DFT results

PET-MAD-S 1.6 (machine-learned potential) predicts that MgB2C2 in No. 58 (at 5 GPa) has a mean lattice thermal conductivity at 300 K of 51.52 W/(m K) and a mean lattice thermal conductivity at 300 K with a single isotope of each element of 58.86 W/(m K).

PBEsol gives Hg4SSe2Te in Amm2 (remark: doubtful: two programs disagree under PBEsol; metallic, and in good metals electrons carry most of the heat; the lattice part leaves out scattering by electrons, so may be too high) a mean lattice thermal conductivity at 300 K of 0.533 W/(m K) and a mean lattice thermal conductivity at 300 K with a single isotope of each element of 0.533 W/(m K).